DFT results

α-MoNa$_2$O$_4$, Nb substitutional on Mo (Nb$_{Mo}$), 1 in 8 by r²SCAN -> cell length a 9.086 Å, doped-site bond distance d$_{avg}$, averaged over the 4 nearest neighbours 1.856 Å, lattice volume change on a per-atom basis 0.630 %
α-SnO by rev-vdW-DF2 -> cell length a 3.846 Å, lattice parameter c 4.845 Å [measured: a = 3.796 Å (litharge type (B10))]
LiSr$_4$Mg intermetallic in I422, Cu substitutional on Li (Cu$_{Li}$), 1 in 4 by PBEsol -> cell length a 8.451 Å, lattice parameter c 6.990 Å, doped-site bond distance d$_{avg}$, averaged over the 10 nearest neighbours 3.477 Å, lattice volume change on a per-atom basis -2.409 %
Zn$_2$Cd$_4$S$_3$Se$_3$ in P3m1, As substitutional on S (As$_{S}$) (next to 1 Cd and 3 Zn), 1 in 9 by r²SCAN -> cell length a 4.130 Å, lattice parameter c 20.48 Å, doped-site bond distance d$_{avg}$, averaged over the 4 nearest neighbours 2.509 Å, lattice volume change on a per-atom basis 0.520 %
RhPtCu6 in P-6m2 by PBEsol -> cell length a 5.179 Å, lattice parameter c 4.197 Å
niobium tungsten sulfide NbW$_3$S$_8$ in Cm by PBE+D3(BJ) -> cell length a 11.97 Å, b 3.198 Å, lattice parameter c 11.09 Å, crystal density 7.128 g/cm³, mean nearest-neighbour distance 2.409 Å, angle between the a and c axes of the conventional cell 98.87 °
gallium aluminum oxide GaAlO$_3$ in R3, Pb substitutional on Ga (Pb$_{Ga}$) (6-fold site), 1 in 8 by PBE -> cell length a 5.075 Å, lattice parameter c 13.80 Å, doped-site bond distance d$_{avg}$, averaged over the 6 nearest neighbours 2.277 Å, lattice volume change on a per-atom basis 4.369 %
Co$_2$Al$_5$ intermetallic in P6$_3$/mmc by PBEsol -> cell length a 7.624 Å, lattice parameter c 7.536 Å [measured: a = 7.66, c = 7.59 Å (D8_11 (Co2Al5 type))]
tantalum niobium nitride Ta$_2$NbN$_3$ in P3, Sb substitutional on Ta (Sb$_{Ta}$) (site 4 of 4), 8.33% Sb by PBEsol -> cell length a 5.217 Å, lattice parameter c 5.848 Å, doped-site bond distance d$_{avg}$, averaged over the 6 nearest neighbours 2.307 Å, lattice volume change on a per-atom basis 2.188 %
titanium tantalum silicide TiTaSi$_4$ in Amm2 by PBEsol -> cell length a 3.572 Å, b 3.527 Å, lattice parameter c 13.55 Å, crystal density 6.634 g/cm³, mean nearest-neighbour distance 2.502 Å, smallest interatomic separation 2.409 Å
indium sulfide In$_2$S$_3$ in Cm by PBEsol -> cell length a 6.757 Å, b 11.90 Å, lattice parameter c 3.927 Å, crystal density 4.212 g/cm³, mean nearest-neighbour distance 2.438 Å, average nearest-neighbor distance around S (CN = 2) 2.470 Å [measured: In2S3 (β, I41/amd): density = 4.61 g/cm³]
lithium titanium oxide LiTi$_2$O$_4$ in Imm2, Mo substitutional on Ti (Mo$_{Ti}$) (site 2 of 2), 1 in 10 by PBEsol -> cell length a 3.858 Å, b 4.029 Å, lattice parameter c 8.837 Å, doped-site bond distance d$_{avg}$, averaged over the 6 nearest neighbours 2.057 Å, lattice volume change on a per-atom basis 0.231 %
titanium tin sulfide TiSnS$_4$ in Imma, Zr substitutional on Sn (Zr$_{Sn}$), 1 in 6 by PBE -> cell length a 6.991 Å, b 7.453 Å, lattice parameter c 10.31 Å, doped-site bond distance d$_{avg}$, averaged over the 6 nearest neighbours 2.567 Å, lattice volume change on a per-atom basis -0.262 %
ordered Mo$_{0.875}$W$_{0.125}$ in Im$\bar{3}$m, Au substitutional on W (Au$_{W}$), 1 in 4 by PBEsol -> cell length a 6.268 Å, doped-site bond distance d$_{avg}$, averaged over the 8 nearest neighbours 2.779 Å, lattice volume change on a per-atom basis 0.275 %
WSeTe in P3m1 by PBE+D3(BJ) -> cell length a 3.380 Å, lattice parameter c 26.50 Å
In4TeSe2S in P3m1 by PBE+D3(BJ) -> cell length a 4.069 Å, lattice parameter c 16.89 Å